Calculations on the reaction Al(dmap)I* → Al(dmap)* + I* on Al-terminated Ni2Al3(10-11) (dmap: 1-dimethylamino-2-propoxide) with rev-vdW-DF2 yield an Al-I bond length in the transition state (breaking bond) of 3.19 Å, a magnitude of the imaginary frequency at the transition state in the rigid-slab approximation of 91 cm-1, a net Bader charge of the adsorbate at the transition state of -0.94 e and an E_ZPE(TS) − E_ZPE(IS) of -0.01 eV. Calculations on (Bi, Sc) co-substituted perovskite BaTiO3 (1 Bi on Ba sites and 1 Sc on Ti sites per 8 formula units) (SG R3m, 1 SQS cell, unstressed) with r2SCAN+rVV10 (remark: not checked against measurements) yield an effective coordination number of Bi of 4.1, a maximum displacement of bismuth atoms from their ideal sites of 0.58 Å, a ⟨Ti–X⟩ bond length of 1.937 Å, a min. Ti bond length of 1.849 Å, an effective coordination number of Ti of 5 and a maximum displacement of titanium atoms from their ideal sites of 0.25 Å. With RPBE at r2SCAN's lattice, we obtain for a defect pair of an O interstitial and an O interstitial in bixbyite Y2O3 (charge -2, C1 symmetry, local vibrational mode: the highest of 4, mainly a stretch of O-O) (remark: its lab check passed, but had no case like this) a harmonic vibrational frequency of 863 cm-1. Calculations on the band of the Hf-O stretch of OH bonded to Hf and In (one mode per cell) at the reacting site before the step O-HfCl3* + H2O → O-HfCl2(OH)* + HCl (earlier: HfCl4 binds at O-H and loses Cl as HCl) on a-InGaZnO4 terminated by OH at an areal density of 6.9 nm⁻² (1.2 nm² supercell) with DFT (PBEsol) (remark: not checked against measurements; one small patch, and a learned potential made the glass; other bonds also changed, which the equation doesn't show; rough, from few k-points) yield an IR intensity per cell summed over both in-plane directions of 480 km/mol. With rev-vdW-DF2//r2SCAN+rVV10, we obtain for the etch step (*Si)(*SiH)SiBr2 + HBr(g) → (*SiH)SiBr3 + *SiH (HBr breaking the Si-Si back bond; once the site has reacted with 1 HBr) on Si(110) surface with each topmost Si atom bonded to one H atom (1.25 nm² supercell) (remark: r2SCAN+rVV10 missed its lab check on barriers; a lower path may exist) a reaction barrier measured from the adsorbed initial state of 1.68 eV, a transition-state energy relative to the separated reactants of 1.40 eV and a reverse barrier height of 3.42 eV. Calculations on CH3 on Ir(111) + 2.5 Me-amd/nm² precoverage (1.61 nm² cell, Me-amd: N,N'-dimethylacetamidinate) with r2SCAN+rVV10//rev-vdW-DF2 (remark: the same calculation in rev-vdW-DF2 missed its lab check on clean surfaces) yield an adsorption energy (negative values indicate binding) of -2.11 eV. With r2SCAN ΔSCF, we obtain for an O atom (neighbours Ga at 1.83 Å (which has 4 O), Ga at 1.86 Å (4 O), Zn at 1.89 Å (4 O)) in amorphous GaZnO_x (Ga/Zn = 2/1) (quenched, defect-free, sample ID 5) (remark: not checked against measurements; a learned potential made the glass) an O 1s core-level binding energy shift relative to the O average in the defect-free film of 0.14 eV. Calculations on a surface Al atom (bonded to 3 O, and to F of the adsorbate; 0.2 Å below the adsorbate-free surface's top heavy atom) beside reacted WF6 (split into F5W (on Al and O) and F (on Al)) on pristine am-Al2O3 surface (surface coverage 0.90 nm⁻²) with r2SCAN+rVV10 (remark: one small patch, and a learned potential made the glass; other products may be lower) yield a shortest Al–O bond length of 1.66 Å, a longest Al–O bond of 1.77 Å and a bond length between surface Al and adsorbate F of 1.78 Å. Calculations on Tc replacing Si in 4H-SiC [P63mc, no. 186] (4H polytype, charge 0, spin 1/2, on the quasi-cubic site of Si, about C1 symmetry, nucleus: Tc with 4 C at 1.97 to 2.04 Å, part of the defect and with the most spin) with hybrid DFT (HSE06) (remark: not checked against measurements) yield an eQV_zz/h for the technetium-99 nucleus of -38.5 MHz and an EFG asymmetry parameter η of 0.62. Calculations on an In atom (bonded to 5 O; 3.54 Å from the defect) at an O vacancy holding two H (charge 0; as two H on metals; the missing O was bonded to 1 In, 1 Ga and 1 Zn; nearest metals Ga at 1.7 Å, Zn at 2.1 Å, In at 2.2 Å, Zn at 3.4 Å and Ga at 3.5 Å) in amorphous In-Ga-Zn-O (In:Ga:Zn = 2:1:2) with LAK on r2SCAN geometries (remark: such values missed their lab check, which had only other elements; a learned potential made the glass) yield a C_Q(¹¹⁵In) of -279 MHz. With DFT (r2SCAN), we obtain for an O atom (bonded to 1 In, 1 Ga and 2 Zn; 3.35 Å from the defect) at an O vacancy (charge +2; the missing O was bonded to 1 Ga and 3 Zn; nearest metals Zn at 2.2 Å, Zn at 2.3 Å, Zn at 2.3 Å, Ga at 2.7 Å and Zn at 3.2 Å) in amorphous In-Ga-Zn-O (In:Ga:Zn = 1:1:2) (remark: not checked against measurements; a learned potential made the glass; without the cell's charged background, about 0.2 eV higher per unit of positive charge; with the core hole its sign may differ) an initial-state O 1s binding energy relative to the average for oxygen in the defect-free film of 0.80 eV and an initial-state chemical shift of the O 1s XPS binding energy from the same atom's defect-free value of 0.32 eV. With PBEsol on HSE06 geometries, we obtain for Re replacing Ti in rutile TiO2 [P42/mnm, no. 136] (charge 0, spin 3/2, about D2h symmetry, nucleus: Ti with 6 O at 1.93 to 1.99 Å, 3.58 Å from the atom with the most spin, mean of 4 alike) (remark: not checked against measurements) a nuclear quadrupole coupling constant C_Q of ⁴⁷Ti of -16.8 MHz. Calculations on a defect pair of a vacancy on the As sublattice and Ga on the As site in zinc blende GaAs [F-43m, no. 216] (charge +1, atom: Ga with 3 Ga at 2.42 to 2.48 Å, part of the defect) with r2SCAN ΔSCF (remark: such values missed their lab check, which had only other elements; one k-point can split like atoms by about 0.3 eV) yield an initial-state contribution to the Ga 2p core-level shift relative to the perfect crystal of -0.20 eV. Calculations on a Ga atom (with a share of the trapped electrons; neighbours O at 1.84, 1.86 and 1.94 Å; nearest metal Zn at 2.65 Å; 1.41 Å from the defect) at an O vacancy (charge 0; the missing O was bonded to 1 In, 1 Ga and 2 Zn; nearest metals Ga at 1.4 Å, Zn at 1.6 Å, Zn at 1.7 Å, In at 2.7 Å and Zn at 3.3 Å) in amorphous In-Ga-Zn-O (In:Ga:Zn = 5:1:6) with DFT (r2SCAN) (remark: not checked against measurements; a learned potential made the glass; with the core hole its sign may differ) yield an initial-state Ga 1s binding energy relative to the average for gallium in the defect-free film of 0.52 eV and an initial-state chemical shift of the Ga 1s XPS binding energy from the same atom's defect-free value of 0.38 eV. Calculations on the product complex of the gas-phase protolysis Ta((CH3)3CN)(N(CH3)2)3 + CH3CH(CH3)OH → Ta(CH3CH(CH3)O)((CH3)3CN)(N(CH3)2)2 + HN(CH3)2 (singlet) with r2SCAN-D4//ωB97X-D3(BJ) (remark: not checked against measurements) yield a H(298 K) − ΣH(free reactants, 298 K) of -116.8 kJ mol⁻¹. Calculations on a Si atom (bonded to 3 C at 1.87 to 1.90 Å; 3.2 Å from the defect's centre; 0.8 Å into the 4H-SiC from the interface at the Si face (0001) of 4H-SiC) at an O vacancy with added H (charge 0; spin moment 1 μB; 1.6 Å into the amorphous SiO2 from the interface at the Si face (0001) of 4H-SiC) in a stack of SiO2/4H-SiC structure (polar faces) after nitridation with r2SCAN ΔSCF on HSE06 geometries (remark: atoms' shifts narrowly missed their lab check; one small model of the interface; the mean of any spin-split line; a lower structure may be missing; the frozen core made Si's shifts 12% too large in test molecules) yield a Si 2p BE shift (reference: mean peak position inside defect-free 4H-SiC) of -0.35 eV. With hybrid DFT (HSE06), we obtain for F interstitial in amorphous In-Ga-O (In:Ga = 2:1) (mean over 4 sites with 3 In around the defect's anion) (remark: a learned potential made the glass; not checked against measurements; a lower hop is often missed; one hop doesn't show how mobile it is) a minimum F jump barrier, charge state -1 of 0.98 eV. Calculations on a short-circuited TiN(111)/Hf0.5Zr0.5O2(001)/TiN(111) capacitor with a polar Pca2_1 film and Ti-terminated electrodes (8 cation planes thick, ordered alloy, rock-salt TiN strained to fit the film, abrupt single-domain model, polarization counted from cubic fluorite, with W in place of the metal of the electrode's first plane at its top interface, polarized away from the top interface, at the interface that the polarization points away from) with r2SCAN+rVV10 (remark: not checked against measurements; the film became distorted at an interface) yield a N_contacts/A for O(film)–W(electrode) of 22.7 per nm², a minimum d(O–W) across the interface (film O, electrode W) of 2.10 Å, an interatomic distance averaged over O(film)···W(electrode) contacts of 2.18 Å, a N_contacts/A for Zr(film)–W(electrode) of 15.1 per nm², a minimum d(Zr–W) across the interface (film Zr, electrode W) of 2.79 Å and an interatomic distance averaged over Zr(film)···W(electrode) contacts of 3.30 Å. With LAK on r2SCAN geometries, we obtain for a Ga atom (bonded to 5 O; to 4 O without the defect; 2.61 Å from the defect) at interstitial H (charge +1; as a hydroxyl; nearest metals Ga at 2.5 Å, In at 2.6 Å, Ga at 2.6 Å, In at 2.7 Å and In at 2.8 Å) in amorphous In-Ga-Zn-O (In:Ga:Zn = 3:2:1) (remark: such values missed their lab check; a learned potential made the glass; the sign means little, as η is near 1) a C_Q(⁷¹Ga) of 7.1 MHz. With HSE06 (relaxed in HSE06), we obtain for Cl_O in amorphous In-Zn oxide (In:Zn = 1:5) (E_F at the conduction band edge, referenced to half the total energies of Cl2 and O2) (remark: a learned potential made the glass; not checked against measurements; the sites that gave a value needn't be typical; some sites trap no further electrons; some of its traps are shallow in r2SCAN, and may ionise in a larger cell) a σ(E_f) over sites, q = -1 of 1.11 eV. Calculations on the nonpolar orthorhombic Pbcn polymorph of HfO2 in which Al occupies 3.12% of the metal positions and H occupies 1.56% of the anion positions (relaxed lattice parameters and positions (zero stress), one Hf31AlO63H SQS, no configurational averaging) with DFT (PBEsol) (remark: not checked against measurements) yield a relative energy with respect to the ferroelectric Pca2_1 phase of 59.3 meV per formula unit. With ωB97M-V/SMD//B3LYP-D4, we obtain for F⁻ attack on a SiF3-OSi(OH)3 cluster representing SiO2 with Si–O bond rupture in aqueous medium (explicit solvation by 2 further H2O, 1 mol dm⁻³ etchant, by an associative mechanism) (remark: this method missed its lab check) a gas-phase electronic component of the free-energy barrier at 25 °C of 89.3 kJ mol⁻¹, a continuum solvation term of the activation Gibbs energy ΔG‡ at 25 °C of -44.1 kJ mol⁻¹, a ZPE correction to the activation free energy at 25 °C of -7.3 kJ mol⁻¹, a finite-temperature enthalpy correction to the Gibbs free energy barrier (without ZPVE) at 25 °C of -6.4 kJ mol⁻¹ and a −TΔS‡ at 25 °C of 14.6 kJ mol⁻¹. Calculations on S diffusion along the coincidence interface of Rh(111) with TiN(001) (coincidence-site match of 16:11 surface cells, θ = 4.3°, TiN strain 2.4%, -0.8%) with RPBE (remark: the same calculation in r2SCAN missed its lab check; an idealized interface) yield a segregation energy relative to the most stable site in bulk Rh (negative = favourable) of -1.11 eV. With RPBE on rescaled rev-vdW-DF2 geometries, we obtain for the Si/Ti-terminated (131) surface of C54-structured TiSi2 containing one Sb-on-Si point defect at a depth of 2.8 Å (a < b < c setting) (remark: the same calculation in rev-vdW-DF2 missed its lab check on pure metals) a substitution energy of Sb for Si (Sb referenced to gas-phase SbH3 minus 3/2 H2, Si to solid Si) of 0.20 eV and a segregation energy relative to the equivalent site 4.6 Å below the surface (negative if this site is favored) of 0.07 eV. Calculations on the third reaction intermediate for H2F3⁻-induced rupture of the Si-N bond in a Si(NH2)(OH)2-N(SiH3)2 cluster representing silicon nitride, in aqueous solution (3 further explicit waters, etchant at 1 mol/L, associative path; at this point: adduct) with ωB97M-V/SMD//B3LYP-D4 yield a Wiberg bond index of the Si–N bond to the leaving group of 0.41, a net atomic charge of the silicon centre from intrinsic atomic orbitals of 1.86 e and a leaving-nitrogen IAO charge of -1.09 e. Calculations on a defect pair of Zn replacing Al and Li replacing Al in wurtzite AlN (charge -1, spin 1, about Cs symmetry, nucleus: Li with 4 N at 1.92 to 2.23 Å, part of the defect, 2.23 Å from the atom with the most spin) with hybrid DFT (HSE06) yield a smallest-magnitude principal value of the ⁷Li hyperfine tensor of 0.89 MHz, a ⁷Li A-tensor eigenvalue with the second-largest absolute value of -1.72 MHz and a largest-magnitude principal component of the ⁷Li HFC tensor of -5.68 MHz. With hybrid DFT (HSE06), we obtain for interstitial Mn in Zn4SeS3 [P-43m] (an ordered alloy) (remark: a lower state may be missing; this method missed its lab check on levels) an emission linewidth at 300 K for hole capture by the +1 charge state of 0.54 eV. With rev-vdW-DF2, we obtain for the band of the Si-O stretch of O bonded to Si and W (mixed with the W-O stretch of O bonded to Si and W; one mode per cell) at the reacting site after the step O-SiMe3* + WF6 → O-WF5* + SiMe3F (earlier: SiMe3(NMe2) binds at O-H and loses NMe2 as HNMe2) on Q³ α-cristobalite SiO2(101) surface (4.9 SiOH nm⁻²) (1.6 nm² supercell) (remark: such values missed their lab check in r2SCAN+rVV10; the product may have lower forms) a harmonic frequency of 996 cm-1. With PBEsol on r2SCAN geometries, we obtain for an extra Mo atom in amorphous La2Si2O7 (Fermi level at mid-gap) (remark: not checked against measurements; a learned potential made the glass; a higher charge may be more stable) a thermodynamically stable charge state of 4 e. Calculations on an O atom (bonded to 2 In and 2 Zn; 2.58 Å from the defect) at an O vacancy with one H 3.3 Å away (charge -1; as H on metal; the missing O was bonded to 3 In and 1 Zn; the metals nearest to the vacant site are In at 1.7 Å, In at 2.1 Å, In at 2.5 Å, In at 2.7 Å and Zn at 3.7 Å) in amorphous In-Ga-Zn-O (In:Ga:Zn = 3:1:2) with LAK on r2SCAN geometries (remark: such values missed their lab check; a learned potential made the glass; it may ionize in a larger cell; metals trap two of the electrons, and in HSE06 such forms are almost never as stable as charge +1) yield an oxygen-17 quadrupolar coupling C_Q of -0.87 MHz. Calculations on a t-Hf0.5Zr0.5O2 (001) slab in vacuum (P42/nmc, 6 cation layers) (orientation referred to a 3.6 Å × 3.6 Å × 5.2 Å cell, cation planes alternately Hf and Zr, 1 surface O replaced 1:1 with NH per 26 Å² on each face) with PBEsol on r2SCAN+rVV10 geometries (remark: not checked against measurements; the bare film is only metastable; it may have no barrier to the lower form; only metastable) yield a reaction energy relative to the bare film per O replaced by NH, with NH3 consumed and H2O released (negative if favorable) of 0.978 eV. Calculations on a C atom (bonded to 3 H and C; 3.5 Å above the adsorbate-free surface's top heavy atom; one of 3 alike) of intact adsorbed Si(OEt)4 on bare β-Si3N4(0001) (coverage 0.67 per nm²) with r2SCAN+rVV10 (remark: the surface is metastable, as it has a lower form; partly dissociated, with a bond stretched by over 18%) yield a C–H bond length of 1.09 Å and a d(C–C) of 1.51 Å.